DFT results

reaction Ir(cyclo[CCHCHCHCH])* → Ir* + cyclo[CCHCHCHCH]* on Si-terminated IrSi(011) (axes b < a < c) by harmonic transition-state theory on optB88-vdW//rev-vdW-DF2 (remark: the same calculation in rev-vdW-DF2 missed its lab check on barriers; the saddle has no imaginary mode on a rigid slab) -> log10 of the forward rate constant in s⁻¹ (200 °C) -2.4, log10 of the forward rate constant in s⁻¹ (300 °C) 0.3, log10 of the forward rate constant in s⁻¹ (400 °C) 2.1, log10 of the backward rate constant in s⁻¹ (300 °C, per site at unit coverages) 9.5
reduced-density amorphous InGaZnO4 (ρ = 5.53 g cm⁻³), O atom (bonded to 1 Ga and 2 Zn; to 1 In, 1 Ga and 2 Zn without the defect; 2.67 Å from the defect) at an O vacancy (charge +2; the missing O was bonded to 1 Ga and 2 Zn; nearest metals Zn at 2.3 Å, Ga at 2.3 Å, Ga at 3.0 Å, Zn at 3.2 Å and Ga at 3.8 Å) by r2SCAN meta-GGA (remark: such values missed their lab check; a learned potential made the glass; includes a lasting rearrangement of the glass) -> quadrupole coupling C_Q of ¹⁷O 4.99 MHz, field-gradient asymmetry η 0.35
4H-SiC (P63mc) with Te on 2.08% of the C sites (1.0×10²¹ cm⁻³), periodic array of neutral dopants, site beside 4 Si (hexagonal), at the undoped r2SCAN lattice, site symmetry m, no spin-orbit coupling by LAK on r²SCAN geometries (remark: not checked against measurements; another form is close in energy, and other methods may prefer it) -> shift of the valence band edge on doping (aligned at the host's cores) 0.125 eV, spectral weight kept by the valence band edge 78 %, share of the valence band edge on Te 12 %
aqueous [Cu(NH2OH)2(H2O)]⁺, T-shaped, singlet, ligand bound by 2 amine N, protonated at O on N ×2; ligand, in any protonation state: hydroxylamine by B3LYP-D4/C-PCM with no outer waters -> O-H bond length of the most positive H 0.971 Å, zero-point energy 287.6 kJ/mol, coordination number of Cu 3
Hf0.5Zr0.5O2:Sr (3.12 cat%) in the monoclinic P21/c phase with compensating V_O on 1.56% of sites, epitaxially strained to the (111) plane of the polar phase at 0% biaxial strain, in its own lowest-energy orientation, single Zr16Hf15SrO63 SQS by HSE06 on r²SCAN+rVV10 geometries (remark: not checked against measurements; the monoclinic phase is strongly distorted) -> theoretical band gap (counting any defect levels) 5.34 eV
a-InGaO (In:Ga = 3:1), O atom (bonded to 2 In and 1 Ga; 3.04 Å from the defect) at an O vacancy (charge 0; the missing O was bonded to 2 In and 2 Ga; nearest metals Ga at 1.8 Å, In at 1.9 Å, Ga at 2.2 Å, In at 2.7 Å and Ga at 3.3 Å) by LAK on r²SCAN geometries (remark: such values missed their lab check; a learned potential made the glass; it may ionize in a larger cell) -> quadrupole coupling C_Q of ¹⁷O 4.34 MHz
TiN(100) (clean surface), reaction Ru(PhEt)(Et-chd) → Ru(PhEt)* + Et-chd* (Ru(PhEt)(Et-chd) = (1-ethyl-1,4-cyclohexadiene)(ethylbenzene)ruthenium) at a full inhibitor layer of acetic acid (bound by AcOH → C2H3O2* + ½ H2; 5.6 per nm²), 1.78 nm² supercell by rev-vdW-DF2//r²SCAN+rVV10 (remark: not checked against measurements; a structure isn't fully relaxed; from a constrained structure, not a true saddle; its electronic state is in doubt) -> activation barrier (from the adsorbed state) 5.31 eV
SiBrCl3(ads) → SiBrCl2(ads) + Cl(ads) on Si-terminated NbSi2(10-12) by r²SCAN+rVV10//rev-vdW-DF2 (remark: the same calculation in rev-vdW-DF2 missed its lab check) -> activation barrier from the adsorbed reactant 0.50 eV, energy of the transition state relative to the gas-phase reactant 0.05 eV
elementary step (CH3)3CNH2* → CH3C(CH2)(CH3)NH2* + H* on EtCp-covered Ru(0001) (1.9 EtCp nm⁻²), surface cell area 1.59 nm² by harmonic transition-state theory on optB88-vdW//rev-vdW-DF2 (remark: the same calculation in rev-vdW-DF2 missed its lab check on clean surfaces' barriers; may be too fast, as any rise to the separated fragments isn't counted) -> log10 of the forward rate constant in s⁻¹ (200 °C) 5.0, log10 of the forward rate constant in s⁻¹ (300 °C) 6.3, log10 of the forward rate constant in s⁻¹ (400 °C) 7.2
D022 TaPd3 (I4/mmm), r²SCAN geometry by DFT (PBEsol) -> mean Fermi velocity 6.00 ×10⁵ m/s
α-aluminum(III) oxide (R-3c), substitutional As impurity at the O site (As_O), relaxed off-site As, interstitial–vacancy-like configuration, defect charge +5 by r2SCAN meta-GGA -> displacement of As from the lattice site 1.14 Å
B1 lutetium monotelluride, r²SCAN geometry by HSE06 hybrid DFT (remark: without dispersion, so weakly bound layers or chains may lie too far apart; the lattice has imaginary phonons at 295 K in one or more functionals) -> ballistic conductance per area (across the (001) plane) 0.593 ×10¹⁵ S/m², ballistic conductance per area (across the (110) plane) 0.666 ×10¹⁵ S/m², ballistic conductance per area (across the (111) plane) 0.697 ×10¹⁵ S/m²
Ni4 Si1 Y1 (Cmmm), r²SCAN meta-GGA geometry, axes labelled b, a, c from longest to shortest by r²SCAN with spin–orbit coupling -> mean Fermi velocity 4.40 ×10⁵ m/s
the reaction RhCl(PF3)2* → RhCl(PF3)* + PF3* on Rh(111) precovered with 3.8 NH per nm², 1.57 nm² cell by harmonic transition-state theory on optB88-vdW//rev-vdW-DF2 (remark: the same calculation in rev-vdW-DF2 missed its lab check on clean surfaces' barriers; it may split as it lands; may be too fast, as any rise to the separated fragments isn't counted) -> log10 of the forward rate constant in s⁻¹ (200 °C) 9.9, log10 of the forward rate constant in s⁻¹ (300 °C) 10.4, log10 of the forward rate constant in s⁻¹ (400 °C) 10.7
(111) surface of silicon with every outermost atom terminated by a single hydrogen atom, etch step (*Si)SiF3 + HF(g) + H2O(g) → *SiH + H2O(g) + SiF4(g) (HF breaking the last Si-Si back bond, with H2O as the proton's relay), 1.15 nm² surface cell by r²SCAN+rVV10 -> change in the cell's outward dipole (at the transition state, from the surface before the step) 0.40 e Å, Hirshfeld charge of the reacting F atom (at the transition state) -0.17 e, Hirshfeld charge of the reacting O atom (at the transition state) -0.06 e, change in the cell's outward dipole (after the step, with any gaseous product gone, from the surface before the step) 0.27 e Å
Cu (copper) (Fm-3m), atomic F_ads on the (111) face, F adsorbed at the close-packed B step (triangular microfacet) of unreconstructed stepped (332) with 11.7 Å wide terraces, coordinated to 2 edge Cu, one adsorbate every 7.6 Å along the step by DFT (PBEsol) (remark: converged only to about 0.04 eV) -> change in the work function from the clean surface's 0.49 eV